* KMgF3 (100) (Pm-3m)/K2MgH4 (001) (I4/mmm) heterojunction: r²SCAN+rVV10 with HSE06 band edges VBM of KMgF3 relative to K2MgH4 -4.08 eV, CBM of KMgF3 relative to K2MgH4 1.11 eV
* P-4m2 InGaP2(100) [zincblende (110)] on Fd-3m ZnAl2S4(110): r²SCAN+rVV10 with HSE06 band edges VBM of InGaP2 relative to ZnAl2S4 1.48 eV, CBM of InGaP2 relative to ZnAl2S4 -0.153 eV
* SmSF (001) (P4/nmm)/YScO3 (001) (Pnma) heterojunction: r²SCAN+rVV10 with HSE06 band edges (remark: 4f levels left out) VBM of SmSF relative to YScO3 0.815 eV, CBM of SmSF relative to YScO3 -3.45 eV
* Fm-3m Li2Te(111) on Pm-3m PbTiO3(100): r²SCAN+rVV10 with HSE06 band edges VBM of Li2Te relative to PbTiO3 1.86 eV, CBM of Li2Te relative to PbTiO3 2.07 eV
* CsS (011) (Immm)/YCuO2 (10-10) (P63/mmc) heterojunction: r²SCAN+rVV10 with HSE06 band edges VBM of CsS relative to YCuO2 1.84 eV, CBM of CsS relative to YCuO2 0.615 eV
* R-3c Ga2O3(0001) on P-3c1 Mg4Ta2O9(0001): r²SCAN+rVV10 with HSE06 band edges VBM of Ga2O3 relative to Mg4Ta2O9 0.527 eV, CBM of Ga2O3 relative to Mg4Ta2O9 -0.726 eV
* K2O (111) (Fm-3m)/RbTmO2 (0001) (R-3m) heterojunction, lattice match 2: r²SCAN+rVV10 with HSE06 band edges (remark: 4f levels left out) VBM of K2O relative to RbTmO2 0.929 eV, CBM of K2O relative to RbTmO2 -0.972 eV
* Pnnm CaCl2(100) on P63/mmc MoS2(0001): r²SCAN+rVV10 with HSE06 band edges VBM of CaCl2 relative to MoS2 -3.10 eV, CBM of CaCl2 relative to MoS2 2.50 eV
* BaMgF4 (010) (Cmc21)/Sr2Nb2O7 (010) (Cmc21) heterojunction: r²SCAN+rVV10 with HSE06 band edges VBM of BaMgF4 relative to Sr2Nb2O7 -2.76 eV, CBM of BaMgF4 relative to Sr2Nb2O7 2.65 eV
* BaSe (100) (Fm-3m)/Sr4P2O (001) (I4/mmm) heterojunction, lattice match 2: r²SCAN+rVV10 with HSE06 band edges VBM of BaSe relative to Sr4P2O -1.24 eV, CBM of BaSe relative to Sr4P2O -0.474 eV
* TbAsO4 (100) (I41/amd)/SrMg2N2 (0001) (P-3m1) heterojunction: r²SCAN+rVV10 with HSE06 band edges (remark: 4f levels left out) VBM of TbAsO4 relative to SrMg2N2 -3.34 eV, CBM of TbAsO4 relative to SrMg2N2 -0.281 eV
* CdS (110) (F-43m)/SrS2 (112) (I4/mcm) heterojunction: r²SCAN+rVV10 with HSE06 band edges VBM of CdS relative to SrS2 -0.891 eV, CBM of CdS relative to SrS2 -1.16 eV
* MgF2 (100) (P42/mnm)/LiTaO3 (11-20) (R3c) heterojunction: r²SCAN+rVV10 with HSE06 band edges VBM of MgF2 relative to LiTaO3 -2.11 eV, CBM of MgF2 relative to LiTaO3 2.28 eV
* LiCl (100) (Fm-3m)/Li2PdO2 (001) (Immm) heterojunction: r²SCAN+rVV10 with HSE06 band edges VBM of LiCl relative to Li2PdO2 -2.45 eV, CBM of LiCl relative to Li2PdO2 2.19 eV
* MgSiN2 (010) (Pna21)/B (01-12) (R-3m) heterojunction: r²SCAN+rVV10 with HSE06 band edges VBM of MgSiN2 relative to B -2.55 eV, CBM of MgSiN2 relative to B 0.981 eV
* CdBr2 (0001) (P63mc) [4H polytype]/PtS (101) (P42/mmc) heterojunction: r²SCAN+rVV10 with HSE06 band edges VBM of CdBr2 relative to PtS -2.02 eV, CBM of CdBr2 relative to PtS 0.305 eV